{"compound": "rock-salt MgO", "system": "Au-on-Mg substitution, charge 0, spin 1/2, about D4h symmetry, nucleus: O with 5 Mg at 1.93 to 2.10 Å and 1 Au at 2.36 Å, 2.36 Å from the atom with the most spin, mean of 2 alike", "method": "r2SCAN on HSE06 geometries", "remark": "in a test radical the isotropic part was over 25% off the all-electron value", "isotropic ¹⁷O HFCC [MHz]": 11.5, "anisotropic ¹⁷O hyperfine coupling constant b (A∥ = a + 2b) [MHz]": 1.34}
{"compound": "HfO2", "space_group": "Pca21", "system": "Al on Hf's site next to N on O's site, charge -1, spin 1/2, on the O site with 3 Hf at a mean 2.10 Å, about C1 symmetry, nucleus: O with 4 Hf at 2.12 to 2.27 Å, 2.91 Å from the atom with the most spin", "method": "r2SCAN on HSE06 geometries", "remark": "the electron may be partly the host's own; in a test radical the isotropic part was over 25% off the all-electron value", "isotropic ¹⁷O HFCC [MHz]": -6.90, "anisotropic ¹⁷O hyperfine coupling constant b (A∥ = a + 2b) [MHz]": -3.49}
{"compound": "corundum (Al2O3)", "system": "Ga-on-Al substitution complexed with an O vacancy, charge -1, spin 1/2, about C1 symmetry, nucleus: O with 3 Al at 1.75 to 1.85 Å, 2.56 Å from the atom with the most spin", "method": "r2SCAN on HSE06 geometries", "remark": "in a test radical the isotropic part was over 25% off the all-electron value", "isotropic ¹⁷O HFCC [MHz]": -103, "anisotropic ¹⁷O hyperfine coupling constant b (A∥ = a + 2b) [MHz]": -11.7}
{"compound": "anatase TiO2", "space_group": "I41/amd, no. 141", "system": "N-on-O substitution complexed with a N-on-O substitution, charge -1, spin 1/2, about C1 symmetry, nucleus: O with 3 Ti at 1.93 to 1.99 Å, 2.76 Å from the atom with the most spin", "method": "HSE06", "remark": "this charge is never the stable one", "isotropic ¹⁷O HFCC [MHz]": -9.05, "anisotropic ¹⁷O hyperfine coupling constant b (A∥ = a + 2b) [MHz]": -5.12, "quadrupolar coupling constant χ of oxygen-17 [MHz]": -1.07, "EFG asymmetry parameter η": 0.61, "∫(ρ↑ − ρ↓) dV over the atom's Voronoi cell [electrons]": 0.031, "atomic s spin population ρs (PAW sphere) [electrons]": 0.001}